Formula	Space group	Theory	Result
tetragonal Ga$_{3}$Pd$_{2}$Rh	P4/mmm	r²SCAN	Rh 4d PDOS at E$_{F}$ (states/eV/Rh atom) 0.38; Pd 4d PDOS at E$_{F}$ (states/eV/Pd atom) 0.24; Ga 4s PDOS at E$_{F}$ (states/eV/Ga atom) 0.14; Ga 4p PDOS at E$_{F}$ (states/eV/Ga atom) 0.22
Sc4MgFe	F-43m	r²SCAN	Sc 3d PDOS at E$_{F}$ (states/eV/Sc atom) 0.98; Fe 3d PDOS at E$_{F}$ (states/eV/Fe atom) 0.62